compound; system; method; F–Ge bond length to the surface before the recoil [angstrom]; q(F) of the kicked atom (Bader partitioning, before recoil) [e]
initially bare Ge(100), with buckled dimers (p(2×2)), then modified (added HF: 3.1 per nm²); recoil ejection of F from the surface, kick along the outward normal to the F atom, which has 1 F-Ge bond to the surface and is outermost, 1.28 nm² cell at 0 K; DFT (r2SCAN); 1.78; -0.68